| crystal | symmetry | system | functional | remark | result |
|---|---|---|---|---|---|
| Pt₂Nb (110) surface | I4/mmm, #139 | 4.8 Å thick film | r2SCAN | - | electronic density of states near the Fermi level (within about 0.2 eV) 0.724 states/eV per atom |
| FeVTa₂ (110) surface | Fm3̄m, #225 | 10.8 Å thick film | PBEsol | - | electronic density of states near the Fermi level (within about 0.2 eV) 1.215 states/eV per atom |
| ordered Mg₀.₅Zn₀.₅La | P4/mmm, #123 | - | PBEsol | - | electronic density of states near the Fermi level (within about 0.2 eV) 0.899 states/eV per atom; mean magnitude of the group velocity on the Fermi surface 3.279 10⁵ m/s; Voigt–Reuss–Hill shear modulus 21.69 GPa; Young's modulus E in the Hill approximation 55.71 GPa; elastic stiffness coefficient c11 59.01 GPa; elastic stiffness coefficient c12 38.78 GPa |
| SrFe2NAs | Cmcm | (100) surface, 7.7 Å film | HSE06 | - | electronic density of states near the Fermi level (within about 0.2 eV) 0.174 states/eV per atom; spin polarization ratio near the Fermi energy 48.36 %; maximum site-projected spin moment 2.796 μ_B |
| kotulskite (PdTe) | P63/mmc | (10-10) surface, 14.4 Å film | LDA | - | electronic density of states near the Fermi level (within about 0.2 eV) 0.499 states/eV per atom |
| WTa₃ | - | (110) surface slab, thickness ~9 Å, Re replacing the outermost W atoms | HSE06 | - | electronic density of states near the Fermi level (within about 0.2 eV) 0.765 states/eV per atom |
| SnIr₂LaSb (100) surface | P4/nmm, #129 | 8.8 Å thick film | HISS+SOC | - | electronic density of states near the Fermi level (within about 0.2 eV) 0.367 states/eV per atom |
| MnGe (101̄0) surface | P6/mmm, #191 | 15.9 Å thick film | r2SCAN | - | electronic density of states near the Fermi level (within about 0.2 eV) 0.397 states/eV per atom; spin polarization ratio near the Fermi energy -7.79 %; maximum site-projected spin moment 3.163 μ_B |
| Ag₃RhCa₄ (101̄0) surface | R3̄m, #166 | 7.3 Å thick film | PBEsol | doubtful | electronic density of states near the Fermi level (within about 0.2 eV) 0.384 states/eV per atom |
| Ir₅Ti₄Sc (110) surface | P4/mmm, #123 | 6.2 Å thick film | PBEsol | - | electronic density of states near the Fermi level (within about 0.2 eV) 0.715 states/eV per atom |
| Al₅Ni₃Pt₂ | P4/mmm, #123 | - | BEEF-vdW | - | electronic density of states near the Fermi level (within about 0.2 eV) 0.382 states/eV per atom |
| BiNiZr (110) surface | F4̄3m, #216 | 6.6 Å thick film | PBEsol | - | electronic density of states near the Fermi level (within about 0.2 eV) 0.740 states/eV per atom |
| CrIr5 | Cmmm | - | mBEEF | - | electronic density of states near the Fermi level (within about 0.2 eV) 0.734 states/eV per atom; spin polarization ratio near the Fermi energy 20.63 %; maximum site-projected spin moment 2.101 μ_B |
| TiScN (100) surface | Pnma, #62 | 5.3 Å thick film | PBEsol | doubtful: the cells may differ in a second way, such as a distortion that only some of them made, so their differences needn't come from the stated change | electronic density of states near the Fermi level (within about 0.2 eV) 0.929 states/eV per atom |
| Au₃Mn | - | (100) surface slab, thickness ~8 Å, Ag replacing the outermost Au atoms | PBEsol | - | electronic density of states near the Fermi level (within about 0.2 eV) 0.546 states/eV per atom; maximum site-projected spin moment 4.193 μ_B |
| InAgCa₂ | - | (100) surface slab, parent-cubic {110} orientation, thickness of about 10 Å, with replacement of the outermost calcium by lanthanum | r2SCAN | doubtful | electronic density of states near the Fermi level (within about 0.2 eV) 0.697 states/eV per atom |
| NiCoIn₂Sb₂ (112̄0) surface | R3m, #160 | 6.5 Å thick film | PBEsol | - | electronic density of states near the Fermi level (within about 0.2 eV) 0.752 states/eV per atom |
| Ga₃NbZr₄ (101) surface | I4/mcm, #140 | 4.7 Å thick film | HSE06 | - | electronic density of states near the Fermi level (within about 0.2 eV) 0.637 states/eV per atom |
| Nb₂TiCN₂ (110) surface | I4/mmm, #139 | 4.3 Å thick film | r2SCAN | doubtful | electronic density of states near the Fermi level (within about 0.2 eV) 0.510 states/eV per atom |
| D0a Ni₃Mo (001) surface | - | 13.2 Å thick film | AM05 | - | electronic density of states near the Fermi level (within about 0.2 eV) 0.817 states/eV per atom |
| Sc₅Sb₄S (110) surface | I4/mmm, #139 | 11.4 Å thick film | SOGGA | - | electronic density of states near the Fermi level (within about 0.2 eV) 0.278 states/eV per atom |
| PtIr (001) surface | I4₁/amd, #141 | 7.8 Å thick film | LDA | doubtful | electronic density of states near the Fermi level (within about 0.2 eV) 1.290 states/eV per atom |
| CaBaSb (100) surface | P4/nmm, #129 | 4.9 Å thick film | HSE06 | - | electronic density of states near the Fermi level (within about 0.2 eV) 1.249 states/eV per atom |
| Sn₂AgLa₂ | - | (100) surface slab, ~8 Å thick, indexed on the ordered crystal's axes, outermost La replaced by Y | HSE06 | - | electronic density of states near the Fermi level (within about 0.2 eV) 0.498 states/eV per atom |